Rh (fcc) sigma-7 (321)[-111] symmetric tilt grain boundary with Co solute, 0.81 nm² per solute atom / RPBE (remark: the same calculation in r2SCAN missed its lab check) / minimum segregation energy over all sites, relative to a substitutional site in bulk Rh (negative if bound) -0.23 eV